Simulation summary

formula; space group; system; method; result
CaK2O4Ti; Pbcm; -; r²SCAN+rVV10; net spin moment 0.0 μ_B/atom
TaGaAs; P4/nmm; (001) surface; DFT (r2SCAN); surface energy per unit area 0.8 J/m^2
C9F6NaSc7Ta4W; Cm; -; DFT (r2SCAN); "theoretical density 6.78 g/cc; energy above the convex hull of competing phases 101 meV per atom; cohesive energy of the solid 6.78 eV per atom; DOS at the Fermi level 0.24 per eV per atom"
BiSSbSe2; P-6m2; -; r²SCAN+D4; formation energy per atom -0.3 eV per atom
CdHgSSe; I2_12_12_1; -; r²SCAN+rVV10; bulk modulus K 58 GPa
Ga2InNi3; P6/mmm; -; DFT (r2SCAN); average volume per atom 15 A^3/atom
Ge12O48PbSi11; C2; -; hybrid DFT (HSE06); computed Eg 4.7 eV
Ag31Au(SO4)8Te8; R3; -; HSEsol; net spin moment 0.0 μ_B/atom